DFT results

| Crystal | Symmetry | Case | Functional | Density of states within about 0.2 eV of the Fermi level [states/eV per atom] |
|---|---|---|---|---|
| Al3Au3Zr2Sc | Amm2 | on the lattice of ScZr2Cu3Al3 | PBEsol+SOC | 0.388 |